First-principles data

When the (0 0 1) surface plane of tetragonal Cu₅Pt₄ (I4/mmm) (3.8 Å film) is calculated with HSE06, the theoretical bandgap is 0.0 eV. We ran r2SCAN on the (1 1 0) surface plane of cubic MnCr₂V (F4̄3m) (4.0 Å film) (remark: doubtful: the cells may be in different spin or electronic states, so their differences needn't come from the stated change) and found that its shortest interatomic contact is 2.533 angstrom. We ran PBEsol+DMFT on monoclinic Ni₃Pd₂PtMnFe (Pm) and found that its largest screened d-shell local moment in the paramagnetic phase is 3.765 μ_B and its max. instantaneous d moment is 3.881 μ_B. We ran r2SCAN on Pt substituting for Sn in Ag2ZnSnS4 (I-42m) (1 in 4) and found that its a is 5.521 angstrom, its c-axis length is 11.75 angstrom, its average distance from the impurity site to the 4 nearest atoms is 2.299 angstrom and its relative change in mean atomic volume is -2.354 %. When a neutral vacant Sr site (Va_Sr) in tetragonal InLa₂SrN (P4/mmm) (30-atom cell) is calculated with HSE06, the density of states within about 0.4 eV of the Fermi energy is 0.428 states/eV per atom. When orthorhombic Mo₂W₃Nb (Imma) is calculated with r2SCAN, the a is 4.491 angstrom, the lattice constant b is 9.555 angstrom, the c-axis length is 9.010 angstrom, the volumetric mass density is 14.37 g cm⁻³, the average nearest-neighbour interatomic distance is 2.730 angstrom and the shortest interatomic contact is 2.700 angstrom. When a neutral vacant Pd site (Va_Pd) (site 3 of 4) in tetragonal Pd₉MnCa₂ (P4/mmm) (24-atom cell) is calculated with r2SCAN, the density of states within about 0.4 eV of the Fermi energy is 0.668 states/eV per atom, the spin polarization ratio near the Fermi energy is -10.70 %, the cell spin magnetic moment is 10.52 μ_B and the largest atomic spin magnetic moment is 4.283 μ_B. When the (110) surface of LaYRhCu (F-43m) (9.9 Å film) is calculated with PBEsol+DMFT, the theoretical bandgap is 0.0 eV.